Simulation summary

At the MVS level, beta-tetrathiafulvalene (C6H4S4) (P = 1.5 GPa) shows a harmonic average of the effective mass of holes over crystal directions of 2.202 mₑ.
According to SCAN+rVV10, C9H11ClN2O [P-1] (at 0.5 GPa) (remark: doubtful) has a harmonic average of the effective mass of holes over crystal directions of 1.789 mₑ.
At the rSCAN level, Ge4Se3Te [Pm] (+1.6% [010] uniaxial strain, lateral dimensions fixed) shows a harmonic average of the effective mass of holes over crystal directions of 0.412 mₑ.
According to DFT-PBEsol, the calcium aluminum oxide Ca2Al2O5 [Ima2] (P = 8 GPa) (remark: doubtful) has a harmonic average of the effective mass of holes over crystal directions of 1.274 mₑ.